Simulation summary

## underdense amorphous InGaZnO4 of density 5.53 g/cm³, O vacancy (charge +1; the missing O was bonded to 2 In and 2 Ga; nearest metals Ga at 1.9 Å, In at 2.1 Å, Ga at 2.5 Å, In at 2.6 Å and Ga at 3.4 Å)
LAK on r2SCAN geometries results
remark: not checked against measurements; a learned potential made the glass; this form is never the stable one in HSE06
standard deviation of the whole ESR pattern from In, Ga and H hyperfine splittings: 107.3 mT
standard deviation of the whole ESR pattern from In, Ga and H hyperfine splittings (without the nucleus that adds most): 63.0 mT
participation ratio of the spin (as a share of a cell of about 170 atoms): 0.049

## amorphous Ga2O3 (a-Ga2O3), O vacancy holding one H (charge 0; as H on metal; the missing O was bonded to 2 Ga; nearest metals Ga at 1.2 Å, Ga at 2.2 Å, Ga at 3.2 Å, Ga at 3.5 Å and Ga at 3.5 Å)
HSE06 on r2SCAN geometries results
remark: not checked against measurements; a learned potential made the glass; this form is never the stable one in HSE06
standard deviation of the whole ESR pattern from In, Ga and H hyperfine splittings: 61.5 mT
standard deviation of the whole ESR pattern from In, Ga and H hyperfine splittings (without the nucleus that adds most): 9.9 mT
participation ratio of the spin (as a share of a cell of about 180 atoms): 0.023

## amorphous indium gallium zinc oxide with an atomic ratio of In:Ga:Zn = 1:1:2, O vacancy holding one H (charge 0; as H on metal; the missing O was bonded to 1 In, 1 Ga and 2 Zn; nearest metals In at 2.0 Å, In at 2.0 Å, Zn at 2.1 Å, Ga at 2.6 Å and Zn at 3.3 Å)
HSE06 on r2SCAN geometries results
remark: not checked against measurements; a learned potential made the glass; it may ionize in a larger cell; this form is never the stable one in HSE06
standard deviation of the whole ESR pattern from In, Ga and H hyperfine splittings: 273.6 mT
standard deviation of the whole ESR pattern from In, Ga and H hyperfine splittings (without the nucleus that adds most): 154.5 mT
participation ratio of the spin (as a share of a cell of about 160 atoms): 0.069

## amorphous indium gallium zinc oxide with an atomic ratio of In:Ga:Zn = 2:3:1, O vacancy (charge +1; the missing O was bonded to 2 In and 1 Ga; nearest metals In at 1.7 Å, Ga at 1.8 Å, In at 2.5 Å, Ga at 2.9 Å and Zn at 3.0 Å)
r2SCAN results
remark: not checked against measurements; a learned potential made the glass; this form is never the stable one in HSE06
standard deviation of the whole ESR pattern from In, Ga and H hyperfine splittings: 220.6 mT
standard deviation of the whole ESR pattern from In, Ga and H hyperfine splittings (without the nucleus that adds most): 29.3 mT
participation ratio of the spin (as a share of a cell of about 170 atoms): 0.053

## In-Zn-O in the amorphous phase (In:Zn at. ratio 1:2), O vacancy (charge +1; the missing O was bonded to 3 In and 2 Zn; nearest metals Zn at 1.8 Å, In at 2.2 Å, In at 2.4 Å, Zn at 2.5 Å and In at 2.7 Å)
LAK on r2SCAN geometries results
remark: not checked against measurements; a learned potential made the glass; it may ionize in a larger cell; this form is never the stable one in HSE06
standard deviation of the whole ESR pattern from In, Ga and H hyperfine splittings: 97.1 mT
standard deviation of the whole ESR pattern from In, Ga and H hyperfine splittings (without the nucleus that adds most): 8.7 mT
participation ratio of the spin (as a share of a cell of about 160 atoms): 0.086

## amorphous In-Ga-Zn oxide (In:Ga:Zn = 1:3:2), O vacancy (charge +1; the missing O was bonded to 2 Ga and 1 Zn; nearest metals Ga at 1.6 Å, Ga at 1.9 Å, Zn at 2.1 Å, Zn at 3.8 Å and Ga at 3.8 Å)
r2SCAN results
remark: not checked against measurements; a learned potential made the glass; this form is never the stable one in HSE06
standard deviation of the whole ESR pattern from In, Ga and H hyperfine splittings: 50.9 mT
standard deviation of the whole ESR pattern from In, Ga and H hyperfine splittings (without the nucleus that adds most): 24.1 mT
participation ratio of the spin (as a share of a cell of about 170 atoms): 0.046

## amorphous Ga-Zn oxide (Ga:Zn = 1:1), O vacancy (charge +1; the missing O was bonded to 2 Ga and 2 Zn; nearest metals Zn at 1.9 Å, Ga at 2.0 Å, Ga at 2.5 Å, Zn at 2.6 Å and Zn at 3.1 Å)
LAK on r2SCAN geometries results
remark: not checked against measurements; a learned potential made the glass; this form is never the stable one in HSE06
standard deviation of the whole ESR pattern from In, Ga and H hyperfine splittings: 32.1 mT
standard deviation of the whole ESR pattern from In, Ga and H hyperfine splittings (without the nucleus that adds most): 3.5 mT
participation ratio of the spin (as a share of a cell of about 160 atoms): 0.055

## Ga-Zn-O in the amorphous phase (Ga:Zn at. ratio 1:5), O vacancy (charge +1; the missing O was bonded to 1 Ga and 3 Zn; nearest metals Ga at 1.7 Å, Zn at 1.9 Å, Zn at 2.2 Å, Zn at 2.7 Å and Zn at 3.3 Å)
r2SCAN results
remark: not checked against measurements; a learned potential made the glass; the structure isn't a minimum in HSE06; this form is never the stable one in HSE06
standard deviation of the whole ESR pattern from In, Ga and H hyperfine splittings: 18.3 mT
standard deviation of the whole ESR pattern from In, Ga and H hyperfine splittings (without the nucleus that adds most): 0.3 mT
participation ratio of the spin (as a share of a cell of about 150 atoms): 0.076

## amorphous In-Ga-Zn oxide (In:Ga:Zn = 1:2:1), O vacancy (charge +1; the missing O was bonded to 2 In, 1 Ga and 1 Zn; nearest metals Zn at 2.1 Å, In at 2.2 Å, In at 2.3 Å, Ga at 2.5 Å and In at 3.3 Å)
r2SCAN results
remark: not checked against measurements; a learned potential made the glass; this form is never the stable one in HSE06
standard deviation of the whole ESR pattern from In, Ga and H hyperfine splittings: 153.5 mT
standard deviation of the whole ESR pattern from In, Ga and H hyperfine splittings (without the nucleus that adds most): 36.7 mT
participation ratio of the spin (as a share of a cell of about 170 atoms): 0.076

## amorphous In-Ga-Zn oxide (In:Ga:Zn = 2:1:2), O vacancy (charge +1; the missing O was bonded to 1 In, 1 Ga and 1 Zn; nearest metals Ga at 1.9 Å, Zn at 2.1 Å, Zn at 2.6 Å, In at 3.0 Å and Ga at 3.7 Å)
LAK on r2SCAN geometries results
remark: not checked against measurements; a learned potential made the glass; this form is never the stable one in HSE06
standard deviation of the whole ESR pattern from In, Ga and H hyperfine splittings: 66.6 mT
standard deviation of the whole ESR pattern from In, Ga and H hyperfine splittings (without the nucleus that adds most): 13.0 mT
participation ratio of the spin (as a share of a cell of about 160 atoms): 0.045

## amorphous In-Ga-Zn oxide (In:Ga:Zn = 5:1:6), interstitial H (charge 0; as H on metal; nearest metals Zn at 1.8 Å, Zn at 1.8 Å, In at 2.1 Å, Zn at 2.9 Å and In at 3.5 Å)
HSE06 on r2SCAN geometries results
remark: not checked against measurements; a learned potential made the glass; the structure isn't a minimum in HSE06; this form is never the stable one in HSE06
standard deviation of the whole ESR pattern from In, Ga and H hyperfine splittings: 25.2 mT
standard deviation of the whole ESR pattern from In, Ga and H hyperfine splittings (without the nucleus that adds most): 14.5 mT
participation ratio of the spin (as a share of a cell of about 160 atoms): 0.051

## amorphous In-Ga-Zn oxide (In:Ga:Zn = 2:1:3), interstitial H (charge 0; as H on metal; nearest metals Zn at 1.8 Å, Zn at 1.9 Å, Zn at 2.6 Å, Ga at 2.6 Å and Zn at 3.0 Å)
r2SCAN results
remark: not checked against measurements; a learned potential made the glass; the structure isn't a minimum in HSE06; this form is never the stable one in HSE06
standard deviation of the whole ESR pattern from In, Ga and H hyperfine splittings: 16.9 mT
standard deviation of the whole ESR pattern from In, Ga and H hyperfine splittings (without the nucleus that adds most): 3.4 mT
participation ratio of the spin (as a share of a cell of about 160 atoms): 0.040

## amorphous indium gallium zinc oxide with an atomic ratio of In:Ga:Zn = 1:1:4, O vacancy holding one H (charge 0; as H on metal; the missing O was bonded to 1 Ga and 2 Zn; nearest metals Ga at 1.8 Å, Zn at 1.9 Å, Zn at 2.1 Å, Zn at 3.2 Å and Zn at 3.2 Å)
LAK on r2SCAN geometries results
remark: not checked against measurements; a learned potential made the glass; this form is never the stable one in HSE06
standard deviation of the whole ESR pattern from In, Ga and H hyperfine splittings: 80.6 mT
standard deviation of the whole ESR pattern from In, Ga and H hyperfine splittings (without the nucleus that adds most): 7.6 mT
participation ratio of the spin (as a share of a cell of about 160 atoms): 0.043

## In-Zn-O in the amorphous phase (In:Zn at. ratio 1:1), O vacancy (charge +1; the missing O was bonded to 1 In and 3 Zn; nearest metals In at 1.8 Å, Zn at 1.9 Å, Zn at 2.2 Å, Zn at 2.6 Å and Zn at 3.3 Å)
LAK on r2SCAN geometries results
remark: not checked against measurements; a learned potential made the glass; it may ionize in a larger cell; this form is never the stable one in HSE06
standard deviation of the whole ESR pattern from In, Ga and H hyperfine splittings: 380.5 mT
standard deviation of the whole ESR pattern from In, Ga and H hyperfine splittings (without the nucleus that adds most): 15.0 mT
participation ratio of the spin (as a share of a cell of about 160 atoms): 0.052

## amorphous In-Ga-Zn oxide (In:Ga:Zn = 1:3:6), O vacancy (charge +1; the missing O was bonded to 1 Ga and 3 Zn; nearest metals Ga at 1.8 Å, Zn at 1.9 Å, Zn at 2.3 Å, Zn at 2.7 Å and Zn at 3.0 Å)
r2SCAN results
remark: not checked against measurements; a learned potential made the glass; this form is never the stable one in HSE06
standard deviation of the whole ESR pattern from In, Ga and H hyperfine splittings: 43.3 mT
standard deviation of the whole ESR pattern from In, Ga and H hyperfine splittings (without the nucleus that adds most): 8.2 mT
participation ratio of the spin (as a share of a cell of about 150 atoms): 0.060

## amorphous In-Ga oxide (In:Ga = 3:1), O vacancy (charge +1; the missing O was bonded to 3 In and 1 Ga; nearest metals In at 2.1 Å, In at 2.1 Å, Ga at 2.4 Å, In at 2.6 Å and In at 3.6 Å)
HSE06 on r2SCAN geometries results
remark: not checked against measurements; a learned potential made the glass; it may ionize in a larger cell; this form is never the stable one in HSE06
standard deviation of the whole ESR pattern from In, Ga and H hyperfine splittings: 264.9 mT
standard deviation of the whole ESR pattern from In, Ga and H hyperfine splittings (without the nucleus that adds most): 88.5 mT
participation ratio of the spin (as a share of a cell of about 180 atoms): 0.054